Calculated properties

rutile (O2Ti), zinc incorporated on the titanium sublattice (ZnTi), charge -1, spin 1/2, about Cs symmetry, nucleus: Ti with 6 O at 1.85 to 2.09 Å, 2.09 Å from the atom with the most spin | r2SCAN on HSE06 geometries (remark: this charge is never the stable one) | quadrupole coupling constant eQV_zz/h for titanium-47: -10.6 MHz | atomic spin population (Voronoi partitioning): -0.027 electrons
rock-salt MgO, nitrogen–titanium defect pair (NO–TiMg), charge -1, spin 1, about C2 symmetry, nucleus: Ti with 1 N at 2.08 Å and 5 O at 2.19 to 2.20 Å, part of the defect and with the most spin | HSE (remark: not checked against measurements) | quadrupole coupling constant eQV_zz/h for titanium-47: 34.4 MHz | η: 0.35
antiferrodistortive O3SrTi, tungsten incorporated on the titanium sublattice (WTi), charge +1, spin 1/2, about C1 symmetry, nucleus: Ti with 6 O at 1.88 to 2.02 Å, 3.92 Å from the atom with the most spin | HSE (remark: not checked against measurements; some of the distortion may be the host's own) | quadrupole coupling constant eQV_zz/h for titanium-47: -2.88 MHz | η: 0.41